CaIrSi [Pnma] was studied in r2SCAN, where its shear modulus μ equals 59 GPa and its Young's modulus (Y) equals 153 GPa.
NdCuGe [P6_3/mmc] was studied in r2SCAN, where its shear modulus μ equals 53 GPa and its Young's modulus (Y) equals 133 GPa.
K2Sc6S9 [P-31m] was studied in r2SCAN, where its shear modulus μ equals 33 GPa and its Young's modulus (Y) equals 82 GPa.
Li6SrMg4Si2Te2Se2 [R-3m] was studied in r2SCAN, where its shear modulus μ equals 30 GPa and its Young's modulus (Y) equals 73 GPa.
La2Cu2Te3Se [P2_1] was studied in r²SCAN+rVV10, where its shear modulus μ equals 27 GPa and its Young's modulus (Y) equals 70 GPa.
Within r²SCAN+U+rVV10, NaNi2AlO6 [Pmm2] is found to have a shear modulus μ of 40 GPa and a Young's modulus (Y) of 101 GPa.
YCo3Ge2 [P6/mmm] was studied in r2SCAN, where its shear modulus μ equals 107 GPa and its Young's modulus (Y) equals 264 GPa.
Zr4Pd3CuSn4 [P-43m] was studied in r2SCAN, where its shear modulus μ equals 60 GPa and its Young's modulus (Y) equals 156 GPa.
Within r2SCAN, GdAg15Al7[BO3(OH)](BO4)7 [P1] is found to have a shear modulus μ of 42 GPa and a Young's modulus (Y) of 115 GPa.
Within r2SCAN, Ti14W4B4C17 [P-3m1] is found to have a shear modulus μ of 203 GPa and a Young's modulus (Y) of 492 GPa.
YNiSi [P6_3/mmc] was studied in r2SCAN, where its shear modulus μ equals 45 GPa and its Young's modulus (Y) equals 119 GPa.
Ti3V5Co8Cu3Si8 [Pmm2] was studied in r2SCAN, where its shear modulus μ equals 98 GPa and its Young's modulus (Y) equals 254 GPa.
Ni3Al2Si [P-3m1] was studied in r2SCAN, where its shear modulus μ equals 78 GPa and its Young's modulus (Y) equals 207 GPa.
Within r2SCAN, Sc3ON2 [C2/m] is found to have a shear modulus μ of 155 GPa and a Young's modulus (Y) of 372 GPa.
W3CoGa2C [Fd-3m] was studied in PBEsol, where its shear modulus μ equals 134 GPa and its Young's modulus (Y) equals 347 GPa.
Within r2SCAN, YNi4Ge [P-6m2] is found to have a shear modulus μ of 71 GPa and a Young's modulus (Y) of 186 GPa.